Within transition-state theory on ωB97M-V//r2SCAN+rVV10, the reaction O-H* + Ru(tmm)(CO)3 → O-Ru(CO)3(tmm·H)* (Ru(tmm)(CO)3 = tricarbonyl(trimethylenemethane)ruthenium) at a full inhibitor layer of butyltrihydroxysilane (bound by Si(nBu)(OH)3 → SiC4H11O3* + H*; 2.8 per nm²) on methyl-terminated amorphous SiO₂ with residual OH (2.8 Si-CH₃ and 1.4 OH per nm²), a model of SiOCH (1.45 nm² cell, gas at 10 Pa) (remark: not checked against measurements; from a constrained structure, not a true saddle; one patch of a glass that a learned potential made; the slab may have a lower form; the true top may be higher; with estimated vibrations) is found to have a log10 of the first-order rate constant for reaction of the adsorbed species, in s⁻¹, at 250 °C of -7.9.
The reaction [C2H2N3]* + Hf(NMe2)4 → NMe2* + [C2H2N3]Hf(NMe2)3 (Hf(NMe2)4 = tetrakis(dimethylamido)hafnium) at a full inhibitor layer of 1,2,4-triazole (bound by triazole + NH2* → C2H2N3* + NH3; 3.4 per nm²), less one molecule per cell, on amorphous Si3N4 with 4.3 NH2 and 4.3 NH per nm² (1.16 nm² cell, gas at 10 Pa) was studied in transition-state theory on optB88-vdW//r2SCAN+rVV10 (remark: not checked against measurements; its edge-sharing tetrahedra may be unusually reactive; one patch of a glass that a learned potential made; the slab has a lower form; with estimated vibrations), where its log10 of the first-order rate constant for reaction of the adsorbed species, in s⁻¹, at 250 °C equals -6.0.
Within transition-state theory on rev-vdW-DF2//r2SCAN+rVV10, the reaction MoO2Cl2 → MoO2Cl* + Cl* at a full inhibitor layer of ethanol (bound by EtOH + OH* → C2H5O* + H2O; 5.9 per nm²) on a-HfO₂ with an OH site density of 6.7 sites/nm² (1.19 nm² cell, gas at 10 Pa) (remark: not checked against measurements; one patch of a glass that a learned potential made; with estimated vibrations) is found to have a log10 of the first-order rate constant for reaction of the adsorbed species, in s⁻¹, at 400 °C of 2.3.